Simulation summary

Compound & Symmetry & System & Functional & Remark & Result \\
\hline
CdBeSSe & P3m1 & - & LDA & without LO-TO splitting & highest-frequency Γ mode without LO–TO splitting 582 1/cm \\
AlB2-type MoB₂ & - & at p = 5 GPa & PBE & - & lowest optical-branch frequency at the BZ center (negative for an imaginary mode) 296.3 1/cm \\